MACE-MPA-0 (machine-learned potential) gives calcium cadmium oxide (CaCdO2) in Pnma, No. 62 (remark: without LO-TO splitting) an ω_max(Γ) of 535 cm⁻¹.

DFT (PBEsol) gives TaRhNi4 in F-43m (+1.5% biaxial strain in the (001) plane) a DOS near EF (about ±0.2 eV) of 1.150 states/eV per atom, an energy difference ΔE with respect to the unstrained lattice of 7.231 meV atom⁻¹ and a mean in-plane stress σ∥ (positive = tensile) of 6.281 GPa.

DFT (PBEsol) predicts that Al2Ga3InP2As4 in P1, No. 1 has a CBM effective mass of 0.08 m₀.

HISS gives chalcopyrite CdSiAs2 ((100) biaxial strain, ε = -1%) a cell volume per atom of 23.3 Å³/atom.

r2SCAN-L predicts that Al5N4P in I-4m2, No. 119 has an E_form of -1.23 eV per atom.

WC predicts that ScPdP in F-43m has an E_form of -1.08 eV per atom.

rVV10 predicts that magnesium carbide (Mg5C) in R-3m, No. 166 has an E_form of 0.24 eV per atom.

DFT (r2SCAN) gives Cd6S2Te3Se in Cm, No. 8 (remark: without LO-TO splitting) an ω_max(Γ) of 264 cm⁻¹.